YSO (Cmce) by GGA-PBEsol -> orientationally averaged effective hole mass (harmonic average) 0.584 m_0, G_VRH 55.00 GPa, VRH Young's modulus 141.6 GPa, VRH Poisson's ratio 0.287, polycrystalline P-wave velocity 6.261 km/s
CoGa₂Al₆ (P-62m), (10-10) surface plane, slab thickness = 11.8 Å by HSE03 -> calculated band gap 0.00 eV